Simulation summary

[DFT (r2SCAN)] Cl substituting for Ir at the metastable form of the coincidence interface of IrAl(110) with O-terminated α-quartz SiO2(0001), solute replacing Ir, d = 0.3 Å from the interface plane, solute density 1/1.27 nm⁻², coincidence cell 10:6, twist 0°, ε(SiO₂) = 1.4%, -0.6% (remark: not checked against measurements; an idealized interface, with no sites tried inside the SiO2; the partner has distorted; the clean interface may be only metastable; the host has moments that may be an artifact; the solute relaxes over 1 Å off that site): impurity segregation energy with respect to a substitutional lattice site in bulk IrAl (negative if bound) = -5.12 eV
[RPBE//rev-vdW-DF2] Si-terminated TiSi(210) (lattice constants b < c < a) with adsorbed SiHCl (remark: the same calculation in rev-vdW-DF2 missed its lab check): E_form (ref. SiH₄(g), HCl(g), H₂(g)) = -0.89 eV
[hybrid DFT (HSE06)] sapphire (alumina), (F(O)–Hᵢ) defect complex, lowest formation energy configuration for each q (remark: the pair may not be bound; not checked against measurements): (0/+2) defect level above the top of the valence band = 4.94 eV, rate of change with pressure of ET − EV for the (+2/0) level = -5 meV/GPa, pressure coefficient of the depth of the (+2/0) charge transition level below the conduction band edge = 56 meV/GPa
[harmonic transition-state theory on rev-vdW-DF2] the reaction CH3CH(CH3)NCHCNC(CH2)CH2* + O* → CH3CH(CH2)NCHCNC(CH2)CH2* + OH* on Ni(111) (remark: this method missed its lab check on barriers): log10 of the forward rate constant in s⁻¹ at 200 °C, per site at unit coverages = -1.2, log10 of the forward rate constant in s⁻¹ at 300 °C, per site at unit coverages = 1.2, log10 of the forward rate constant in s⁻¹ at 400 °C, per site at unit coverages = 2.8, common logarithm of the rate constant of the back reaction in s⁻¹ per site, at 300 °C and unit coverages = 4.1
[DFT (r2SCAN)] amorphous In-Ga-Zn oxide (In:Ga:Zn = 3:2:1), O atom (bonded to 1 In and 2 Ga at 1.88 to 2.17 Å), defect-free, quenched sample 1 (remark: such values missed their lab check; a learned potential made the glass): oxygen-17 quadrupolar coupling C_Q = 3.81 MHz, EFG asymmetry parameter η = 0.31
[LC-ωPBE-D3(BJ)/SMD//B3LYP-D4 with no outer waters] [Cu(H₂O)₄]⁺(aq) + C₂O₄²⁻(aq) ⇌ [Cu(C₂O₄)(H₂O)]⁻(aq) + 3 H₂O, ligand, in any protonation state: oxalate (remark: the same calculation in ωB97M-V/SMD missed its lab check; the method's mean absolute error on like measurements is 8.8 log units): log₁₀ K_bind (25 °C) = 11.7
[DD-r2SCAN] zinc oxide, Mo(Zn), lowest formation energy configuration for each q (remark: not checked against measurements): (+2/+3) defect level above the top of the valence band = 1.24 eV, rate of change with pressure of ET − EV for the (+3/+2) level = -36 meV/GPa, pressure coefficient of the depth of the (+3/+2) charge transition level below the conduction band edge = 52 meV/GPa
[HSE06 on r2SCAN geometries] amorphous phase of In-Ga-Zn-O with 1:2:1 cation stoichiometry, In atom (neighbours O at 2.07, 2.11, 2.13, 2.17 and 2.23 Å; nearest metal Ga at 3.09 Å; 5.04 Å from the defect) at an O vacancy holding one H (charge 0; as H on metal; the missing O was bonded to 3 In and 1 Ga; nearest metals Ga at 2.2 Å, In at 2.4 Å, In at 2.5 Å, In at 2.6 Å and Zn at 3.1 Å) (remark: not checked against measurements; a learned potential made the glass; it may ionize in a larger cell; this method's Ga and In couplings were 30 to 70% too small in two measured radicals; the isotropic part lacks core polarization; this form is never the stable one in HSE06): ¹¹⁵In isotropic hyperfine coupling constant = 79.0 MHz, ¹¹⁵In HFCC (smallest-magnitude principal component) = 78.0 MHz, principal value of A(¹¹⁵In) with the second-largest magnitude = 79.0 MHz, principal value of A(¹¹⁵In) with the largest magnitude = 80.0 MHz
[PBEsol + Boltzmann transport with a constant relaxation time] NaLuPd6O8 in Pm-3, r2SCAN structure (remark: the same calculation in r2SCAN missed its lab check on Hall coefficients for a constant mean free path; it has a gap, or nearly one, in some functional, so may be no metal): weak-field ordinary Hall coefficient at 295 K = 27.4 ×10⁻¹⁰ m³/C
[harmonic transition-state theory on rev-vdW-DF2] Ta(NH)Br₄* → TaBr₄* + NH* on the N-terminated ε-TaN(10-11) surface (remark: this method missed its lab check on barriers; the barrier may be too low, as DFT didn't follow the whole path): base-10 logarithm of the forward reaction rate constant in s⁻¹ at 200 °C = 1.4, base-10 logarithm of the forward reaction rate constant in s⁻¹ at 300 °C = 3.4, base-10 logarithm of the forward reaction rate constant in s⁻¹ at 400 °C = 4.7, common logarithm of the rate constant of the back reaction in s⁻¹ per site, at 300 °C and unit coverages = -1.7
[DLPNO-CCSD(T)/CBS//B3LYP-D4 plus ωB97M-V/SMD solvation] rupture of the Si–N linkage of Si(NHSiH₃)₂(NH₂)–NH₂ (a molecular model of silicon nitride) by HF and H₃O⁺ acting together in water, with 3 extra water molecules treated explicitly, 1 mol L⁻¹ preassembled etchant, via an associative pathway (remark: this method missed its lab check; the change with temperature is unreliable; rough, as its top isn't a saddle; ωB97M-V's Si-N barriers are far below those from measured etch rates): log10 of the reaction rate per bond in 1/s from the Eyring equation at 80 °C with the preassociated etchant complex at 1 M = 7.5
[r2SCAN-D4//ωB97X-D3(BJ)] the gas-phase ligand exchange SiH2Cl2 + AlH3 → SiH3Cl + AlH2Cl (remark: not checked against measurements): ΔH‡ (298 K, singlet path, vs. separated reactants) = -13.7 kJ mol⁻¹
[RPBE] Tl impurity at the Σ9 (221)[1-10] symmetric tilt grain boundary in face-centered cubic Au, A = 0.77 nm² per solute (remark: only its sign in r2SCAN was checked against measurements): solute-induced change in the work of separation per solute atom in the Rice-Wang model, solute staying where cleavage leaves it (negative = embrittling) = -0.69 eV
[ωB97M-V//r2SCAN+rVV10] amorphous SiO2 with 4.1 OH per nm², reaction O-H* + (O)2GaEt* → (O)3Ga* + C2H6 (later ligand exchange; following O-H* + GaEt3 → O-GaEt2* + C2H6 and then O-H* + O-GaEt2* → (O)2GaEt* + C2H6; the grafted Ga is bonded to two O of the surface), 1.45 nm² cell (remark: not checked against measurements; may be largely strain; one patch of a glass that a learned potential made): reaction energy including product desorption = 1.06 eV, ΔE_rxn (adsorbed products, before desorption) = 0.70 eV, desorption energy of the gaseous product = 0.36 eV
[harmonic transition-state theory on optB88-vdW//rev-vdW-DF2] TiSi₂(131) surface step TiCl₄(ad) → TiCl₃(ad) + Cl(ad) (Strukturbericht C54, Si/Ti-terminated, cell edges a < b < c) (remark: the same calculation in rev-vdW-DF2 missed its lab check on barriers; the saddle has no imaginary mode on a rigid slab; it probably has a faster way to split): base-10 logarithm of the forward reaction rate constant in s⁻¹ at 200 °C = 11.8, base-10 logarithm of the forward reaction rate constant in s⁻¹ at 300 °C = 12.0, base-10 logarithm of the forward reaction rate constant in s⁻¹ at 400 °C = 12.1, common logarithm of the rate constant of the back reaction in s⁻¹ per site, at 300 °C and unit coverages = 1.3, log10 of the reactive sticking probability at 300 °C = 0.0
[RPBE//rev-vdW-DF2] HCN/Ru(0001) (remark: the same calculation in rev-vdW-DF2 missed its lab check): ΔE_ads (negative for stable adsorption) = -1.21 eV, E_form (ref. CH₄(g), NH₃(g), H₂(g)) = 1.99 eV
[hybrid DFT (HSE06)] wurtzite AlN in P63mc, Al on N's site, charge -1, spin 1/2, about Cs symmetry: integrated spin density summed over all Al sites = 0.74 electrons, integrated spin density summed over all N sites = 0.26 electrons
[rev-vdW-DF2 with HSE06 band edges] CaF2 in Fm-3m, interstitial Na, with the pure elements as reservoirs (remark: a lower state may be missing; not checked against measurements): formation energy ΔEf with the Fermi level at the center of the bandgap = -0.73 eV, stable charge state q at midgap EF = 1 e
[DFT (PBEsol)] surface vacancy on fcc Ir(111), ideal bulk-truncated surface (remark: not checked against measurements): E_f (relative to bulk) = 1.74 eV
[LAK on r2SCAN geometries] amorphous Ga-Zn mixed oxide with a molar Ga-to-Zn ratio of 5:1, O atom (neighbours Ga at 1.89 Å (which has 4 O), Ga at 1.90 Å (4 O), Ga at 2.10 Å (4 O); 3.03 Å from the defect) at an O vacancy (charge +1; the missing O was bonded to 3 Ga; nearest metals Ga at 1.5 Å, Ga at 1.9 Å, Ga at 2.2 Å, Ga at 3.2 Å and Ga at 3.6 Å) (remark: not checked against measurements; a learned potential made the glass; this form is never the stable one in HSE06): ¹⁷O a_iso = -83.0 MHz, principal ¹⁷O HFCC (smallest in magnitude) = -72.0 MHz, intermediate-magnitude principal value of the ¹⁷O hyperfine tensor = -72.0 MHz, principal ¹⁷O HFCC (largest in magnitude) = -105 MHz
[r2SCAN+rVV10//rev-vdW-DF2] the reaction WCp2* + O* → W(Cp)* + cyclo[CH(O)CHCHCHCH]* on W(110) (remark: the same calculation in rev-vdW-DF2 missed its lab check; the saddle is only one stage's, and another may be higher; DFT didn't follow the whole path): E_act vs. separately adsorbed reactants = 2.50 eV
[LAK on r2SCAN geometries] amorphous phase of In-Ga-Zn-O with 4:2:3 cation stoichiometry, O atom (bonded to 3 In and 1 Ga; 2.98 Å from the defect) at an O vacancy (charge 0; the missing O was bonded to 1 In and 2 Ga; nearest metals Ga at 1.5 Å, In at 1.7 Å, Ga at 2.9 Å, In at 3.0 Å and Zn at 3.2 Å) (remark: such values missed their lab check; a learned potential made the glass): oxygen-17 quadrupolar coupling C_Q = 1.45 MHz
[HSE06 on r2SCAN geometries] low-density a-InGaZnO₄ (ρ = 5.24 g/cm³), Zn atom (neighbours O at 1.87, 1.96 and 2.06 Å; H at 1.65 Å; nearest metal Ga at 2.76 Å; 1.65 Å from the defect) at an O vacancy holding one H (charge +1; as H on metal; the missing O was bonded to 2 In and 2 Zn; nearest metals Zn at 1.7 Å, In at 2.3 Å, Zn at 2.4 Å, In at 2.8 Å and Zn at 4.3 Å) (remark: such values missed their lab check; a learned potential made the glass; includes a lasting rearrangement of the glass): ⁶⁷Zn quadrupole coupling constant (C_Q) = 19.1 MHz, EFG asymmetry parameter η = 0.87
[HSE06//r2SCAN+rVV10] amorphous HfO₂ with an initial OH coverage of 6.7 nm⁻², after substitution of 1.7 OH/nm² by Cl, cell area 1.20 nm² (remark: a rebuilt layer, which a real surface needn't reach; one patch of a glass that a learned potential made): ΔE_vac vs. the unmodified surface (referenced to the potential deep in the slab) = 0.58 eV